First-principles data

We ran LAK on an ordered Ge<sub>0.25</sub>Si<sub>0.75</sub>(110) slab in I-42d (11.6 Å film, hydrogen-capped) and found that its EA is 3.25 eV.
When a Ni<sub>5</sub>Pt(110) slab in P4/mmm (10.9 Å film) is calculated with HSE, the computed energy band gap is 0.00 eV.